Simulation summary

Formula  Symmetry  System  Theory  Remark  Result
cubic PbSnHfTiO6  #216  -  LAK  -  m_h* (harmonic average over directions) 0.463 m₀
rhombohedral ordered Hf0.5Ti0.5O2  #166  -  r2SCAN meta-GGA  -  m_h* (harmonic average over directions) 0.646 m₀
monoclinic KCuH2O2  #5  -  r2SCAN meta-GGA  doubtful  m_h* (harmonic average over directions) 8.574 m₀
tetragonal SnWO5  #107  -  DFT (PBEsol)  doubtful  m_h* (harmonic average over directions) 1.510 m₀
orthorhombic Pb2HfTiSe6  #25  -  PBEsol+U  doubtful: it relaxed to a cell whose proportions differ from the given one's by over 8%  m_h* (harmonic average over directions) 0.474 m₀
matlockite-type BaFI  P4/nmm  -2.25% uniaxial strain along [110], other dimensions held  r2SCAN meta-GGA  doubtful  m_h* (harmonic average over directions) 0.977 m₀
orthorhombic BaCa2Ti3O9  #65  on the lattice of BaSr2Ti3O9  revPBE  doubtful  m_h* (harmonic average over directions) 1.211 m₀
KNaBr2  P-3m1  on the lattice of KAgBr2  DFT-LDA  -  m_h* (harmonic average over directions) 1.023 m₀
Zn2HfSnO6  R3  -1% uniaxial strain along [0001]  DFT (PBE)  -  m_h* (harmonic average over directions) 3.534 m₀; elastic strain energy 0.731 meV atom⁻¹; uniaxial stress (tension positive) -1.784 GPa
Sc3GaO6  R3  at 10 GPa  DFT-LDA  -  m_h* (harmonic average over directions) 1.159 m₀
tetragonal Ga2Al2PAs3  #115  +1% biaxial strain in the (001) plane, other dimensions held  r2SCAN meta-GGA  -  m_h* (harmonic average over directions) 0.215 m₀; elastic strain energy 2.568 meV atom⁻¹; mean in-plane normal stress in the tension-positive convention 1.757 GPa
Sc3Al2N5  R-3m  -  DFT (PBEsol)  -  m_h* (harmonic average over directions) 0.442 m₀
rhombohedral Ga4Br7  #166  -  DFT-LDA  -  m_h* (harmonic average over directions) 1.763 m₀
tetragonal SnHfO4  #113  -  DFT (PBE)  -  m_h* (harmonic average over directions) 1.768 m₀
monoclinic PbCdSe2  #8  -  r2SCAN+rVV10  -  m_h* (harmonic average over directions) 0.734 m₀
orthorhombic ordered W0.25Mo0.75S2  #44  -  GFN1-xTB (tight binding)  doubtful: it relaxed to a cell whose proportions differ from the given one's by over 8%  m_h* (harmonic average over directions) 0.942 m₀; shear modulus (VRH average) 27.92 GPa; VRH Young's modulus 71.80 GPa; ν (Hill average) 0.286